| compound | space group | method | phonon-limited resistivity at 300 K along the best direction in r2SCAN [μΩ cm] | ratio of the highest to the lowest resistivity by direction in r2SCAN | phonon-limited resistivity at 77 K by Ziman's formula in r2SCAN [μΩ cm] | rise of the phonon-limited resistivity with temperature at 300 K in r2SCAN [% per K] | Drude lifetime of the electrons at 300 K in r2SCAN [fs] | plasma energy in r2SCAN [eV] |
|---|---|---|---|---|---|---|---|---|
| Ta₅MoTe₄ | Cmmm, orthorhombic | r2SCAN meta-GGA | 35.52 | 9.81 | 9.50 | 0.351 | 7.9 | 3.48 |
| Ta₂IrAl₃ | P6₃/mmc, hexagonal | r2SCAN meta-GGA | 28.87 | 2.15 | 7.94 | 0.362 | 9.6 | 3.37 |